Simulation summary

With r2SCAN+rVV10, we obtain for the etch step (*Si)(*SiH)2SiH + NF2(g) → (*Si)(*SiH)2Si• + NHF2(g) (NF2• taking H) on Si(110):H (1 H per top Si) (1.25 nm² slab model) (remark: its k-points omit Γ, so the gap may be too wide) a position of the slab's lowest empty electronic level after the step and loss of any gaseous product (vacuum level set to zero) of -3.86 eV.
Calculations on the reaction PH3(g) + Cl* → PH2* + HCl(g) (exchange with a surface group; the molecule's H atom bonds to the surface group's Cl atom, and the rest of the molecule stays on the surface) at a surface Ga atom on otherwise clean GaP(001)-2×4, mixed-dimer model (next to one H-capped P atom, supercell area 2.36 nm²) with HSE06-D3(BJ)//r2SCAN+rVV10 (remark: its k-points omit Γ, so the gap may be too wide) yield a slab ε_LUMO referenced to the vacuum level (after the step, any evolved gas removed) of -3.22 eV.
With r2SCAN+rVV10, we obtain for the etch step (*Ge)SiF3 + H2O(g) → *GeH + SiF3(OH)(g) (H2O breaking the last Si-Ge back bond) on Ge(111):H (1 H per top Ge) (1.25 nm² slab model) (remark: its k-points omit Γ, so the gap may be too wide) a position of the slab's lowest empty electronic level after the step and loss of any gaseous product (vacuum level set to zero) of -3.20 eV.
With r2SCAN+rVV10, we obtain for the reaction NH3(g) + Cl* → NH2* + HCl(g) (exchange with a surface group; the molecule's H atom bonds to the surface group's Cl atom, and the rest of the molecule stays on the surface) at a surface Al atom on otherwise adsorbate-free AlN(101̄0) (next to one H-capped N atom, supercell area 1.23 nm²) (remark: its k-points omit Γ, so the gap may be too wide) a slab ε_LUMO referenced to the vacuum level (after the step, any evolved gas removed) of -2.45 eV.
Calculations on the reaction O-AlMeCl* + H → O-AlCl* + CH4 (ligand's removal by a hydrogen atom; following O-H* + AlMe2Cl → O-AlMeCl* + CH4; the grafted Al is bonded to one O and one OH of the surface) on α-cristobalite SiO2(101) with 4.9 single silanols per nm² (1.63 nm² cell) with HSE06-D3(BJ)//r2SCAN+rVV10 yield a slab ε_LUMO referenced to the vacuum level (after the step, any evolved gas removed) of -2.64 eV.
Calculations on the reaction Cl* + H* → HCl(g) (recombinative desorption) at two bonded surface atoms (Al-Cl and As-H) on otherwise adsorbate-free AlAs(110) (lateral cell size 1.36 nm²) with HSE06-D3(BJ)//r2SCAN+rVV10 (remark: its k-points omit Γ, so the gap may be too wide) yield a slab ε_LUMO referenced to the vacuum level (after the step, any evolved gas removed) of -3.80 eV.
With HSE06-D3(BJ)//r2SCAN+rVV10, we obtain for the etch step (*C)3CH + CH3(g) → (*C)3C• + CH4(g) (CH3• taking H) on fully H-terminated diamond(111) (1 ML, one H per top-layer C) (0.88 nm² slab model) (remark: its k-points omit Γ, so the gap may be too wide) a position of the slab's lowest empty electronic level after the step and loss of any gaseous product (vacuum level set to zero) of -1.50 eV.
Calculations on the reaction CH3(g) + H* → CH4(g) (abstraction by a radical) at a surface Ge atom next to Si on Si(001)-(2×1):H (lateral cell size 2.36 nm²) with HSE06-D3(BJ)//r2SCAN+rVV10 (remark: its k-points omit Γ, so the gap may be too wide) yield a slab ε_LUMO referenced to the vacuum level (after the step, any evolved gas removed) of -3.88 eV.
Calculations on the reaction Zn(C2H5)2(g) + H* → ZnC2H5* + C2H6(g) (exchange with a surface group; the molecule's C atom bonds to the surface group's H atom, and the rest of the molecule stays on the surface) at a surface P atom on H-covered In0.5Ga0.5P(001)-2×2 (one H on each dimer, 1.28 nm² cell) with r2SCAN+rVV10 (remark: its k-points omit Γ, so the gap may be too wide; one random arrangement of the alloy) yield a slab ε_LUMO referenced to the vacuum level (after the step, any evolved gas removed) of -3.15 eV.